DFT results

compound & space group & functional & result \\
\hline
HgIn₂Te₂Se₂ & P1 & r²SCAN+rVV10 & volume per atom 31.9 Å³/atom \\
Nb₂V₃Ga & P6₃/mmc & r²SCAN & reflectance (λ = 450 nm) 57 %; reflectance (λ = 550 nm) 57 %; reflectance (λ = 633 nm) 60 %; reflectance (λ = 650 nm) 60 % \\
Sr₅Zn₄Ga & P4/mmm & r²SCAN & Drude plasma energy ħΩ_p 4.41 eV; RMS Fermi velocity 5.79 ×10⁵ m/s; ρ0λ product 16.5 ×10⁻¹⁶ Ω m²; minimum unscreened plasma frequency 4.02 eV; largest principal value of ωp 4.60 eV; ρ × λ (best axis) 14.4 ×10⁻¹⁶ Ω m² \\
La₄Co₂Ni & I-42d & r²SCAN & number of electrons in occupied 5d states per La atom 2.3; centroid of the occupied La 5d PDOS (EF = 0) -1.88 eV; number of electrons in occupied 4f states per La atom 0.2; centroid of the occupied La 4f PDOS (EF = 0) -1.36 eV; number of electrons in occupied 3d states per Co atom 8.0; centroid of the occupied Co 3d PDOS (EF = 0) -1.39 eV \\
CoPd₂Te₂ & Ibam & r²SCAN & average Bader volume of Co 11.6 Å3; average Bader volume of Pd 17.5 Å3; average Bader volume of Te 22.5 Å3 \\
CaNi₄Ga₂ & P4₂/mnm & r²SCAN & reflectance (λ = 450 nm) 51 %; reflectance (λ = 550 nm) 60 %; reflectance (λ = 633 nm) 63 %; reflectance (λ = 650 nm) 63 % \\
Ba₂SmInS₅ & Cmc2₁ & r²SCAN+rVV10 & volume per atom 26.9 Å³/atom \\
PbInVCl6 & P312 & r²SCAN+U+rVV10 & energy above hull (E_hull) 138 meV atom⁻¹; theoretical density 3.65 g/cm³; heat of formation with spin-orbit effects included -1.244 eV per atom \\
AlHf₄N₂S & P-6m2 & r²SCAN & reflectance (λ = 450 nm) 54 %; reflectance (λ = 550 nm) 52 %; reflectance (λ = 633 nm) 53 %; reflectance (λ = 650 nm) 53 % \\
Tm3Ir & Pnma & r²SCAN & ρλ figure of merit along the worst transport axis 31.4 ×10⁻¹⁶ Ω m² \\
CaYAsSe & R3m & r²SCAN+rVV10 & conduction-band effective mass parallel to the ab plane 0.31 mₑ; electron effective mass along c 0.33 mₑ \\
Mg₂In₆Sn & P-1 & r²SCAN & interband contribution to ε2 at 3 eV 7.4; interband contribution to ε2 at 5 eV 1.5 \\